DFT results

a-SiO2 (4.1 OH/nm²), band of the Si-O stretch of OH bonded to Si (mixed with the antisymmetric Si-O stretch of OH bonded to Si; bend of OH bonded to Si; the higher in wavenumber of 2 such; one mode per cell), 1.5 nm² cell | HSE06-D3(BJ) (remark: not checked against measurements; one small patch, and a learned potential made the glass) | IR intensity per cell from the dynamic dipole normal to the surface 5.2 km/mol